DFT results

formula  system  functional  remark  result
clean Cu(100)  C atom (bonded to O and Mo, and to 2 Cu of the surface; one of 2 alike) of intact adsorbed Mo(CO)6, at a coverage of 0.99/nm²  PBEsol ΔSCF on r2SCAN+rVV10 geometries  not checked against measurements; at best metastable, as a reacted form is lower  C 1s core-level shift (work function of the adsorbate-free surface added) with respect to C bound to O and Mo in gaseous molybdenum hexacarbonyl -3.16 eV
InGaZnO4 (amorphous, low density, 5.24 g/cm³)  O atom (bonded to 1 Ga and 3 Zn; to 1 Ga and 2 Zn without the defect; 2.57 Å from the defect) at an O vacancy with one H 2.6 Å away (charge -1; as H on metal; the missing O was bonded to 2 In and 2 Zn; the metals nearest to the vacant site are In at 1.6 Å, In at 2.0 Å, Zn at 2.2 Å, Zn at 2.3 Å and Ga at 3.4 Å)  r²SCAN  not checked against measurements; a learned potential made the glass; metals trap two of the electrons, and in HSE06 such forms are almost never as stable as charge +1; without the cell's charged background, about 0.2 eV higher per unit of positive charge; with the core hole its sign may differ  ΔEB(O 1s, initial state) with respect to the pristine-film O average 0.20 eV; O 1s binding energy shift in the initial-state approximation, relative to the same atom without the defect 0.23 eV
diffusion of the pair of substitutional O and a vacancy on N sites along the Σ5 (210)[001] symmetric tilt grain boundary in rock-salt TiN  -  RPBE  not checked against measurements  defect formation energy at the boundary minus that of the same defect in bulk TiN -0.30 eV
cubic SrTiO3 (Pm-3m) doped with Si on 12.5% of the Ti sites (2.1×10²¹ cm⁻³)  neutral dopants on a regular lattice, r2SCAN cell of the dopant-free crystal, SOC off  r²SCAN  not checked against measurements  calculated bandgap of the undoped material 2.279 eV; calculated Eg between filled and empty bands (doped supercell, sampled k-points) 2.179 eV
monoclinic-phase (001) HfO2 on top of a-SiO2  Si atom (bonded to 4 O at 1.59 to 1.71 Å; 2.3 Å from the defect's centre; 1.5 Å into the amorphous SiO2 from the interface) at interstitial H (charge +1; 3.3 Å into the amorphous SiO2 from the interface) in a stack  PBEsol ΔSCF on HSE06 geometries  atoms' shifts narrowly missed their lab check; one small model of the interface; the frozen core made Si's shifts 12% too large in test molecules  defect-induced shift in the Si 2p binding energy of the same atom 1.33 eV; contribution of initial-state effects to the silicon 2p XPS shift compared with the same atom without the defect 1.35 eV; screening part of the defect-induced Si 2p core-level shift (same atom, with vs. without the defect) -0.02 eV
amorphous 3:2:1 indium-gallium-zinc oxide  O atom (bonded to 1 In, 1 Ga and 2 Zn; 3.30 Å from the defect) at an O vacancy holding one H (charge -1; as H on metal; the missing O was bonded to 2 In, 1 Ga and 1 Zn; nearest metals Zn at 1.8 Å, Ga at 2.0 Å, In at 2.2 Å, In at 2.6 Å and In at 3.3 Å)  r²SCAN  not checked against measurements; a learned potential made the glass; it may ionize in a larger cell; metals trap two of the electrons, and in HSE06 such forms are almost never as stable as charge +1; includes a lasting rearrangement of the glass; without the cell's charged background, about 0.2 eV higher per unit of positive charge; with the core hole its sign may differ  ΔEB(O 1s, initial state) with respect to the pristine-film O average 0.67 eV; O 1s binding energy shift in the initial-state approximation, relative to the same atom without the defect 0.16 eV
wurtzite aluminium nitride  Ca incorporated on the Al sublattice, charge 0, spin 1/2, about Cs symmetry, nucleus: Al with 4 N at 1.88 to 1.90 Å, 3.28 Å from the atom with the most spin, mean of 2 alike  HSE06  the isotropic part lacks core polarization  smallest-magnitude principal value of the ²⁷Al hyperfine tensor -0.14 MHz; intermediate-magnitude principal value of the ²⁷Al hyperfine tensor -0.22 MHz; principal ²⁷Al hyperfine coupling of largest magnitude 1.34 MHz
gaseous SnCl3(hfac)  name: trichloro(hexafluoroacetylacetonato)tin  ωB97M-V without VV10//ωB97X-D3(BJ)  not checked against measurements  α_iso (static, electronic) 22.5 Å³
α-cristobalite SiO2(101) with 4.9 single silanols per nm²  reaction O-H* + O-WF5* → (O)2WF4* + HF (later ligand exchange; following O-H* + WF6 → O-WF5* + HF; the grafted W is bonded to one O of the surface), 1.63 nm² cell  transition-state theory on RPBE//r2SCAN+rVV10  r2SCAN+rVV10 missed its lab check on barriers  log10[k(100 °C)/s⁻¹] -13.5; log10[k(200 °C)/s⁻¹] -8.2; log10[k(300 °C)/s⁻¹] -4.8; log10[k(400 °C)/s⁻¹] -2.4
gas-phase ligand-exchange reaction MoH3Cl2 + AlH3 → MoH4Cl + AlH2Cl  -  PBE0-D3(BJ)//ωB97X-D3(BJ)  not checked against measurements  enthalpy change of the reaction at 298 K -7.7 kJ/mol
baddeleyite (zirconium oxide)  Ti-vacancy pair (Ti_Zr–V_O), charge +1, spin 1/2, on the O site with 3 Zr at a mean 2.09 Å, about C1 symmetry, nucleus: Zr with 6 O at 2.00 to 2.25 Å, 3.59 Å from the atom with the most spin  DD-PBE0 on HSE06 geometries  -  Voronoi spin population of the atom 0.021 electrons
(CH3)3CNH2 adsorbed on Rh(111) precovered with 1.9 (Cp) per nm²  1.57 nm² cell  r2SCAN+rVV10//rev-vdW-DF2  the same calculation in rev-vdW-DF2 missed its lab check on clean surfaces; the slab's lower magnetic state isn't used  adsorption energy E_ads (negative = bound) -1.45 eV